DFT results

HSE06 hybrid DFT run on Na5As2H [Cmc21, orthorhombic] finished: computed E_gap = 1.02 eV